PBEsol gives Y_Ag^0 in hexagonal CaY2Ag6 (P6/mmm, no. 191) (27-atom supercell, referenced to the pure elements) a ΔEf of 0.9 eV. DD-RSH-CAM predicts that a neutral Hf-on-Ge antisite in HfGe2SiO8 (C2/m) (24-atom cell) has a calculated largest eigenvalue gap in the neighborhood of the Fermi level of 6.821 eV and a calculated highest occupied to lowest unoccupied eigenvalue gap of 6.821 eV. HISS predicts that neutral vanadium on the zirconium site in a sheet of Zr2VSe6 (36-site supercell) (remark: doubtful: the cells may be in different spin or electronic states, so their differences needn't come from the stated change) has a total spin magnetic moment of the cell of 6 μ_B and a highest spin magnetic moment among all atomic sites of 1.887 μ_B. r2SCAN+SOC gives Bi substituting for Si (next to 1 Co, 7 Sc and 1 Si) in Sc2CoSi2 (C2/m) (25% Bi) a near-Fermi-level density of states (DOS, window half-width ≈ 0.4 eV) of 0.600 states/eV per atom. r2SCAN predicts that tetragonal CrCu8 (I4/mmm, no. 139) has an average volume per atom of 12 Å3/atom. BEEF-vdW predicts that the (110) orthorhombic HfV2P surface (Cmcm, no. 63) (film 12.6 angstroms in thickness) has a near-Fermi-level density of states (DOS, window half-width ≈ 0.2 eV) of 0.736 states/eV per atom. HSE06 gives orthorhombic Y3IrO7 (C222_1, no. 20) (remark: not the ground state) a highest spin magnetic moment among all atomic sites of 1.312 μ_B. rVV10 predicts that V_Mo^0 (8-fold site) in monoclinic ordered W0.5Mo0.5S0.5Te1.5 (Pm, no. 6) (24-site supercell) has a near-Fermi-level density of states (DOS, window half-width ≈ 0.4 eV) of 0.520 states/eV per atom. r2SCAN gives the (11-20) surface of BaSrRhGe (R3m) (4.3 Å film) a surface energy of 0.6 J/m². GFN1-xTB (tight binding) gives Nb2WSe4S2 (Cm) a near-Fermi-level density of states (DOS, window half-width ≈ 0.4 eV) of 0.677 states/eV per atom. MACE-MPA-0 (machine-learned potential) predicts that trigonal PdPt2NiGe2 (P3m1, no. 156) has a single-crystal elastic constant C44 of 45.45 GPa, a Poisson's ratio νH in the Hill approximation of 0.380, a polycrystalline longitudinal elastic wave velocity vl of 3.902 km/s, a polycrystalline shear wave velocity of 1.715 km/s and a θD from the mean sound velocity of 232.4 K. MS0 gives the (010) monoclinic Ag2CdSiS3Se surface (Cm, no. 8) (film 7.8 angstroms in thickness) an electron affinity of 4.2 eV. LDA gives TiSnO4 (I41md) (remark: doubtful: it includes the strain energy of another functional's geometry) a ΔH_mix relative to SnO2 (P42/mnm) and TiO2 (P42/mnm) of 44.73 meV per atom. HSE06 predicts that Ni_Co in hexagonal FeCoSi (P-62m, no. 189) (1/9 substitution) has a near-Fermi-level density of states (DOS, window half-width ≈ 0.4 eV) of 0.243 states/eV per atom, a degree of spin polarisation around EF of -16.36 %, a total spin magnetic moment of the cell of 33.76 μ_B and a highest spin magnetic moment among all atomic sites of 2.978 μ_B. In experiments on CdTe (F-43m), the electron affinity is 4.4 eV (approximate value). PBEsol predicts that the (010) orthorhombic CdTe surface (Pbca, no. 61) (film 4.6 angstroms in thickness) has an electron affinity of 3.4 eV. PBEsol predicts that the (11-20) surface of NaTl2CrCl6 (P-3m1) (6.9 Å film) has a highest spin magnetic moment among all atomic sites of 2.703 μ_B.